Compound & Space group & Theory & Reflectance (450 nm) [%] & Reflectance (550 nm) [%] & Reflectance (633 nm) [%] & Reflectance (650 nm) [%] \\
\hline
Al$_9$PdCa & P6$_3$/mmc & r2SCAN meta-GGA & 73 & 69 & 69 & 70 \\